Calculations on Pt4Ni3 [R3, no. 146] (no spin) with PBEsol yield a DOS within ~0.4 eV of EF of 1.848 states/eV per atom and a relative energy E_rel (FM-initialized state taken as zero) of 32.96 meV per Ni atom. Calculations on C16H4Cl4Bi4 [P-1, no. 2] with rVV10 yield a DOS within ~0.4 eV of EF of 0.080 states/eV per atom.